First-principles data

La$_{3}$Sb$_{2}$Te in Immm, No. 71 was studied in r2SCAN+rVV10, where its volume equals 34.4 Å³ per atom.